Formula & Symmetry & Case & expt. & Theory & Remark & Result \\
\hline
LaZn3Al & I4mm & - & - & PBEsol & - & density of states within about 0.2 eV of the Fermi level 0.440 states/eV per atom \\
Fe$_2$Rh$_8$Zn$_2$SnPb$_3$ & I4/mmm, no. 139 & -0.8% [001] uniaxial strain & - & PBEsol & - & density of states within about 0.4 eV of the Fermi level 0.714 states/eV per atom; spin polarisation near the Fermi level -56.32 %; largest spin moment on one atom 3.172 μB; energy relative to the unstrained cell 0.392 meV/atom; uniaxial stress, positive in tension -0.788 GPa \\
MgPt5P & P4/mmm & - & - & MS-B86bl & - & formation energy -0.60 eV per atom \\
MgGa2Se3Te & C2 & - & - & r²SCAN & - & electron effective mass 0.23 electron masses \\
copper indium scandium oxide CuIn$_4$ScO$_8$ & F$\bar{4}$3m, no. 216 & - & - & BEEF-vdW & doubtful: it includes the strain energy of another functional's geometry & formation energy -1.72 eV per atom \\
TiPt2Se4Te2 & Cm & - & - & rev-vdW-DF2 & - & volume 23.0 Å³ per atom \\
Ir-Co compound Ir$_5$Co$_7$ & P3m1, no. 156 & - & - & PBEsol & not the ground state & volume 12.2 Å³ per atom \\
lead titanium tin oxide Pb$_2$TiSnO$_6$ & Pmm2, no. 25 & - & - & r²SCAN & - & formation energy -2.05 eV per atom \\
cobalt palladium sulfide CoPdS$_3$ & R3c, no. 161 & - & - & TM & doubtful: it includes the strain energy of another functional's geometry & formation energy -0.33 eV per atom \\
hafnium boride Hf$_3$B$_2$ & P4/mbm, no. 127 & - & - & PBEsol & - & elastic constant C33 260.3 GPa; elastic constant C44 126.7 GPa; Poisson's ratio (Hill average) 0.257; longitudinal speed of sound in a polycrystal 4.840 km/s; transverse speed of sound in a polycrystal 2.769 km/s; elastic Debye temperature 378.3 K \\
SnGe$_5$Te$_6$ & P2/m, no. 10 & - & - & r²SCAN & - & lattice constant a 7.408 Å; lattice constant b 4.260 Å; lattice constant c 10.47 Å; density 6.268 g/cm³; mean distance to the nearest neighbour 2.991 Å; β of the conventional cell 90.13 ° \\
Al-Ni compound AlNi & C2/m, no. 12 & +3% biaxial strain in (001), no Poisson relaxation & unstrained AlNi (CsCl structure, Pm-3m): band gap 0 eV (metallic, no gap) & r²SCAN & - & calculated band gap 0.00 eV \\
strontium tantalum platinum silicide Sr$_2$TaPt$_4$Si$_3$ & P$\bar{4}$m2, no. 115 & - & - & r2SCAN+SOC & - & formation energy -0.86 eV per atom \\
tantalum iron silver oxide TaFeAgO$_6$ & P312, no. 149 & - & - & r²SCAN & - & volume 11.5 Å³ per atom \\
titanium cobalt germanide TiCo$_4$Ge$_3$ & I4/mmm, no. 139 & - & - & PET-OMat-S (machine-learned potential) & - & volume 12.4 Å³ per atom \\
C$_{30}$H$_{10}$F$_6$N$_2$O$_4$S$_2$ & P2$_1$/c, no. 14 & P = 2 GPa & - & rVV10 & - & lowest optical phonon at the zone centre (negative if imaginary) 44.22 cm⁻¹ \\
Rn & P6$_3$/mmc, no. 194 & - & - & LDA & - & volume 54.2 Å³ per atom \\
MoWSb3 & Cm & at 4 GPa & - & r²SCAN & - & density of states within about 0.2 eV of the Fermi level 0.385 states/eV per atom \\
Au-Pd-In-Sn compound AuPd$_2$InSn$_4$ & P$\bar{3}$m1, no. 164 & keeping the AuCu$_2$InSn$_4$ lattice & - & SOGGA & - & density of states within about 0.2 eV of the Fermi level 0.381 states/eV per atom \\
LiH$_2$I & P2$_1$/m, no. 11 & +1.5% biaxial strain in (001), no Poisson relaxation & - & rev-vdW-DF2 & - & energy relative to the unstrained cell 1.009 meV/atom; mean in-plane stress, positive in tension 0.518 GPa \\
Fe-Ni compound FeNi$_5$ & P$\bar{6}$2m, no. 189 & - & - & SevenNet-0 (machine-learned potential) & without LO-TO splitting & highest zone-center phonon 311 cm⁻¹ \\
Ta-W compound TaW$_2$ & P6$_3$/mmc, no. 194 & - & - & r2SCAN+SOC & - & volume 17.3 Å³ per atom \\
calcium zirconium tin sulfide Ca$_2$ZrSnS$_6$ & P2$_1$/c, no. 14 & biaxial ε$_∥$ = -0.8%, (001) plane & - & PET-OMat-S (machine-learned potential) & - & volume 22.4 Å³ per atom \\
In3P2As & Immm & - & - & LDA & - & calculated band gap 0.00 eV \\